Computed values

MoCp2Cl2 adsorbed on Mo(110) precovered with 14.3 Al per nm², 1.75 nm² cell by rev-vdW-DF2 (remark: this method missed its lab check on clean surfaces) -> adsorption energy (negative if bound) -1.55 eV
α-cristobalite SiO2(101) with 4.9 single silanols per nm², reaction O-SiH2(NHtBu)* + HCOOH → O-SiH2(O2CH)* + tBuNH2 (co-reactant's ligand exchange; following O-H* + SiH2(NHtBu)2 → O-SiH2(NHtBu)* + tBuNH2; the grafted Si is bonded to one O of the surface), 1.63 nm² cell by r2SCAN+rVV10 -> length of the new Si-O bond in the product 1.69 Å
hexagonal lanthanum oxide, La-site Zr, charge 0, spin 1/2, about Cs symmetry, nucleus: La with 7 O at 2.34 to 2.77 Å, 6.4 Å from the atom with the most spin, mean of 2 alike by hybrid DFT (HSE06) (remark: hardly checked against measurements for such a metal; this charge is never the stable one; the isotropic part lacks core polarization) -> isotropic ¹³⁹La hyperfine coupling a 12.1 MHz, axial ¹³⁹La hyperfine coupling b (A∥ = a + 2b) -0.23 MHz
rutile (titanium dioxide), Ti-site Co, net spin 3 μB at charge +2 and 2 μB at charge +1 by DD-r2SCAN (remark: the same atoms are lower as another defect; one charge is never the lowest (negative U); depends on the cell's size; from an extrapolated curve; such values missed their lab check) -> relaxation energy (charge +2, from the geometry of charge +1) 1.06 eV, Huang Rhys factor (charge +2, from the geometry of charge +1) 35
gaseous Zn(NEtMe)2, name: bis(ethylmethylamido)zinc by binary-encounter-Bethe (BEB) theory on Hartree-Fock orbitals with an ωB97M-V threshold (remark: this method missed its lab check) -> peak total electron-impact ionization cross section 23.8 Å²
surface-hydroxylated m-ZrO2(001) having 7.5 bridging hydroxyls (OH) per nm² and then taking up 1.9 HF/nm², 1.07 nm² cell by r2SCAN+rVV10 (remark: from a provisional projection) -> mean F-Zr ICOHP (added F bonded to 1 Zr) -5.39 eV, mean F-Zr bond order ICOBI (added F bonded to 1 Zr) 0.65
a-InGaZnO4 (cooled at 270 K/ps) with interstitial H, 168-atom sample no. 5 by DD-PBE0 + transition-state theory with r2SCAN prefactors (remark: a learned potential made the glass; the activation energy is too high, to judge by measurements) -> activation energy of the defect's diffusivity (charge +1, 100 to 400 °C) 0.87 eV, log10 of the diffusivity's Arrhenius prefactor in cm²/s (charge +1, 100 to 400 °C) -2.2
amorphous HfO2 film on amorphous In2O3, O vacancy (charge +2; 1.3 Å into the amorphous In2O3 from the interface; nearest its centre are In at 2.1 Å, O at 2.1 Å and O at 2.3 Å) in a stack by PBEsol on HSE06 geometries (remark: atoms' shifts narrowly missed their lab check; one small model of the interface; includes a wider rearrangement of the stack) -> initial-state O 1s binding-energy shift caused by the defect (one atom 3.2 Å from the defect's centre) 0.26 eV, initial-state In 3d binding-energy shift caused by the defect (one atom 3.3 Å from the defect's centre) 0.17 eV, initial-state In 3d binding-energy shift caused by the defect (one atom 3.6 Å from the defect's centre) 0.41 eV, initial-state O 1s binding-energy shift caused by the defect (one atom 3.7 Å from the defect's centre) 0.16 eV
the gas-phase abstraction SiCl(CH3)3 + GeH3 → Si(CH3)3 + GeH3Cl by ωB97X-D3(BJ) -> Ge-Cl distance (new bond in the second product) 2.15 Å, Ge-Cl Mayer bond order (new bond in the second product) 1.01, Hirshfeld charge on the Ge in the second product 0.33 e
Pd3 adsorbed on single-layer 1T-SnS2, lowest flat-lying form by r2SCAN+rVV10 -> shortest Pd-Pd distance within the cluster 2.73 Å, shortest distance to a surface S atom 2.38 Å, net Bader charge on the cluster 0.24 e, net Hirshfeld spin moment on the cluster 0.0 μB, adhesion energy against the free cluster frozen in this shape (positive if bound) 6.16 eV
sinoite (disilicon dinitride oxide), Si-site P, net spin 0 μB at charge -1 and 1 μB at charge -2 by HISS (remark: it has rearranged away from the named sites; one charge is never the lowest (negative U); such values missed their lab check) -> vertical photoionization energy (electron release from charge -2) 3.22 eV, vertical emission energy if radiative (hole capture at charge -2) 4.21 eV
Ru2Al3 in I4/mmm, tetragonal, vacancy-mediated migration of Na, on Ru's site, paired with a vacancy of Ru by DFT (r2SCAN) -> Bader charge of Na (at the transition state) 0.73 e, magnetic moment of Na (at the transition state) 0 μB, relaxation volume (at the transition state) 13.0 Å³, shortest Na-Al distance (at the transition state) 2.65 Å, shortest Na-Ru distance (at the transition state) 2.99 Å
threefold-coordinated Ge with two Si and one Ge neighbours and an unpaired dangling bond, near SiO2 on relaxed Si0.75Ge0.25(001), 1.4 Å into the Si0.75Ge0.25 from interface 1, total charge +1, reaction: Ge-H + H on an anion → bare Ge + H2 by HISS + transition-state theory with a kT/h prefactor (remark: one path at one site in one model; the same calculation in HSE06 missed its lab check) -> log10 of the zero-point-corrected reverse rate per second (at 125 °C) 8.4, log10 of the zero-point-corrected reverse rate per second (at 400 °C) 10.5
amorphous indium gallium oxide with an atomic In:Ga ratio of 1:2, O atom (bonded to 2 In and 2 Ga at 1.90 to 2.28 Å), defect-free, quenched sample 6 by DFT (r2SCAN) (remark: such values missed their lab check; a learned potential made the glass; the sign means little, as η is near 1) -> quadrupole coupling C_Q of ¹⁷O -1.79 MHz, field-gradient asymmetry η 0.95
HfZrO4 in Pc, La on Zr's site next to a vacancy of O, on the O site with 1 Hf + 2 Zr neighbours at a mean 2.11 Å, net spin 1 μB at charge 0 and 0 μB at charge -1 by HISS (remark: such values missed their lab check) -> vertical emission energy if radiative (electron capture at charge 0) 0.39 eV, vertical photoionization energy (electron release from charge -1) 2.18 eV
GaN (gallium nitride), Ga-site Sc paired with the N self-interstitial, charge +1, spin 1, about Cs symmetry, nucleus: Ga with 4 N at 1.95 to 1.96 Å, 3.62 Å from the atom with the most spin by r2SCAN on HSE06 geometries (remark: the isotropic part lacks core polarization; in a test radical the isotropic part was over 25% off the all-electron value) -> isotropic ⁶⁹Ga hyperfine coupling a -5.74 MHz, axial ⁶⁹Ga hyperfine coupling b (A∥ = a + 2b) 0.45 MHz
AlSb (F-43m) with Sn on 1.56% of the Al sites (2.7×10²⁰ cm⁻³), periodic array of neutral dopants, at the undoped r2SCAN+rVV10 lattice, no spin-orbit coupling by TASK on r2SCAN geometries (remark: not checked against measurements) -> calculated change in the band gap on doping (between the host-like band edges) 0.011 eV
fourth transition state (TS4) of HF2⁻ attack on the Si-N bond of the silicon nitride model cluster Si(NHSiH3)F2-NHSiH3 in water, 3 further explicit waters, etchant at 1 mol/L, associative path; at this point: Si-N breaks and H transfer by ωB97M-V/SMD//B3LYP-D4 -> Si-N Wiberg bond order (bond to the leaving group) 0.12, intrinsic atomic orbital charge on the central Si 1.94 e, intrinsic atomic orbital charge on the leaving N -0.99 e
CdS in P63mc, wurtzite structure, in tension along [10-10], other stresses relaxed by RPBE -> true tensile stress (at 1% tensile strain) 0.49 GPa, true tensile stress (at 2.5% tensile strain) 1.22 GPa, true tensile stress (at 5% tensile strain) 2.47 GPa, true tensile stress (at 7.5% tensile strain) 3.68 GPa, true tensile stress (at 10% tensile strain) 4.81 GPa, true tensile stress (at 12.5% tensile strain) 5.80 GPa
first transition state in the aqueous cleavage of the Si-C bond of Si(OH)F2-CH3 (a cluster model of a low-k organosilicate) by HF with H3O⁺, 3 further explicit waters, etchant at 1 mol/L, its parts already together, associative path; at this point: Si-F forms and H transfer by B3LYP-D4/C-PCM -> Si-C distance (bond to the leaving group) 1.840 Å, magnitude of the imaginary frequency 218 cm-1, Si-F distance (forming bond) 2.188 Å, angle between the forming bond and the bond to the leaving group 82 degrees
Al8SbAs7 in F-43m, cubic, Al-site Ba, an ordered alloy, on the 16e site with 4 As neighbours at a mean 2.48 Å by DFT (r2SCAN) -> Bader charge of the Ba atom (defect charge 0) 1.30 e, Bader charge of the Ba atom (defect charge -1) 1.31 e
amorphous gallium zinc oxide with an atomic Ga:Zn ratio of 1:2, Zn atom (bonded to 3 O; 2.56 Å from the defect) at interstitial H (charge -1; as a hydroxyl; nearest metals Ga at 2.4 Å, Zn at 2.4 Å, Zn at 2.5 Å, Zn at 2.6 Å and Zn at 2.7 Å) by HSE06 on r2SCAN geometries (remark: such values missed their lab check; a learned potential made the glass; metals trap two of the electrons, and in HSE06 such forms are almost never as stable as charge +1) -> quadrupole coupling C_Q of ⁶⁷Zn -13.5 MHz
VN in P-6m2, dissolved Cd, rich limits set by the pure elements or spontaneous vacancies, ignoring other compounds by RPBE on r2SCAN geometries (remark: the same calculation in r2SCAN missed its lab check; a structure wasn't relaxed in its final electronic state; this route is in doubt) -> equilibrium activation energy of diffusion by V vacancies, from its most stable site (V-rich) 5.93 eV, equilibrium activation energy of diffusion by N vacancies, from its most stable site (V-rich) 6.54 eV, equilibrium activation energy of diffusion by V vacancies, from its most stable site (N-rich) 3.98 eV, equilibrium activation energy of diffusion by N vacancies, from its most stable site (N-rich) 12.38 eV
Janus MoSSe homobilayer with atomic sequence Se-Mo-S-S-Mo-Se and stacking sequence AbA BcB from bottom to top, at -4% biaxial strain, sites lettered from the bottom, anions in capitals by HSE06-D3(BJ) on r2SCAN+rVV10 geometries (remark: not checked against measurements) -> electrostatic potential step (vacuum above minus below) -49.7 mV